Pca21 La:ZrO<sub>2</sub> (6.25% La on the cation sublattice, 1.56% compensating V_O on the O sublattice, dopants filling adjacent (001) cation planes in sequence) (zero stress, Zr<sub>30</sub>La<sub>2</sub>O<sub>63</sub> supercell, homogeneous switching with the polar and spacer layers exchanging roles) was studied in HSE06 on r2SCAN+rVV10 geometries (remark: not checked against measurements), where its ΔE<sub>sw</sub> (switching barrier) equals 39.8 meV per formula unit.

an unsupported 8-cation-layer Hf<sub>0.5</sub>Zr<sub>0.5</sub>O<sub>2</sub> (-101) slab cleaved from the monoclinic P21/c phase (alternating Hf and Zr planes, 1 H<sub>2</sub>O adsorbed per 35 Å² cell on each surface) was studied in LDA on r2SCAN+rVV10 geometries (remark: not checked against measurements; sensitive to the arrangement of H), where its absolute value of the vacuum-level discontinuity across the film equals 0.00 eV.